Calculated properties

MS2 run on 2H-niobium disulphide, germanium at the sulfur position, x_Ge = 6.25% finished: electronic DOS in a window of about ±0.4 eV centered on the Fermi energy = 0.482 states/eV per atom
r2SCAN+D3(BJ) run on ZrPt2S2Se4 (Cm) (remark: doubtful) finished: hole conductivity effective mass (directional harmonic mean) = 0.956 m0
r²SCAN run on Al₃InSb₄ (No. 115), tellurium at the antimony position (next to 4 Al), 1/16 substitution finished: unit-cell parameter a = 4.456 Å, lattice parameter c = 12.49 Å, doped-site bond distance d_avg, averaged over the 4 nearest neighbours = 2.778 Å, change in cell volume per atom = 0.690 %
HSE06 run on As₂Mg₂Y, film, in (112̄0) orientation,, about 11 Å thick, orientation given in the ordered crystal's axes, with aluminum in place of the outermost magnesium finished: calculated energy band gap = 0.00 eV
HSEsol+SOC run on AgVF6 (C2/m), (100) surface, 11.8 Å film (remark: doubtful: it includes the strain energy of another functional's geometry) finished: surface energy γ = 0.07 J/m²
PBEsol run on AlGa₄La₃O₁₄Sn (No. 143) finished: cell volume per atom = 13.1 Å^3/atom
r²SCAN run on calcium carbonate (No. 2) finished: calculated energy band gap = 5.49 eV
PBEsol run on Ag₂BaGeS₄ (No. 23), (100) slab, thickness t = 10.0 Å (remark: doubtful: a label or description may not fit the structure that was computed) finished: EA = 4.02 eV
r²SCAN run on Sc5Zn4Al (P4/mmm), (101) surface, 9.7 Å film finished: surface energy γ = 1.65 J/m²
HSE06 run on Se₄V₅ (No. 87) finished: electronic DOS in a window of about ±0.4 eV centered on the Fermi energy = 0.447 states/eV per atom
SG4 run on Sb₆Se₃Te (No. 6) finished: electronic DOS in a window of about ±0.4 eV centered on the Fermi energy = 0.468 states/eV per atom, Sb₃Te₂–Sb₃Se₂ mixing energy (R3̄m endmembers as reference) = 4.030 meV atom⁻¹
SOGGA run on S₈Sn₂TaTi (No. 10) (remark: doubtful) finished: electronic DOS in a window of about ±0.4 eV centered on the Fermi energy = 0.275 states/eV per atom
BEEF-vdW run on ZrCoSiGe (R3m), As substituting for Si, 12.5% As finished: electronic DOS in a window of about ±0.4 eV centered on the Fermi energy = 0.577 states/eV per atom
PBEsol+U run on EuPd₃, film, in (111) orientation,, thickness ≈ 7 Å, La substituted for the outermost Eu finished: work function φ = 3.66 eV
PBEsol run on CoZnO2 (Pc), F substituting for O (next to 3 Co and 1 Zn), 1 in 16 finished: unit-cell parameter a = 3.186 Å, unit-cell parameter b = 5.502 Å, lattice parameter c = 6.080 Å, doped-site bond distance d_avg, averaged over the 4 nearest neighbours = 2.314 Å, change in cell volume per atom = 0.075 %
r2SCAN+rVV10 run on diarsenic trioxide, neutral oxygen vacancy (site 1 of 3) in a sheet, supercell of 20 atoms finished: IP = 5.52 eV
PBEsol run on double perovskite GeLa₂MgO₆, carbon at the germanium position, 1/4 substitution (remark: doubtful: two programs disagree under PBEsol) finished: substitution energy = 4.29 eV
r²SCAN run on BaCs₂F₂SrTe₂ (No. 99) finished: ΔHf = -2.32 eV/atom
r²SCAN run on Cl₆InLi₂Rb (No. 148), (112̄0) slab, thickness t = 9.6 Å finished: IP = 7.62 eV
MACE-MPA-0 (machine-learned potential) run on MgSn₂Y (No. 123), neutral magnesium vacancy, 32-atom supercell, referenced to the pure elements finished: defect formation enthalpy ΔHf = 0.52 eV
HSE06 run on La₅Tl₃ (No. 15) finished: electronic DOS in a window of about ±0.4 eV centered on the Fermi energy = 0.747 states/eV per atom
r²SCAN run on HfSSe (C2/m), sheet, 2 layers finished: EA = 5.12 eV
PBEsol run on Y4ScP5 (I4/m) finished: electronic DOS in a window of about ±0.4 eV centered on the Fermi energy = 0.128 states/eV per atom
PBEsol+D3 run on cubic boron nitride, mercury at the boron position, 1/27 substitution (remark: doubtful: it includes the strain energy of another functional's geometry) finished: substitution energy = 13.78 eV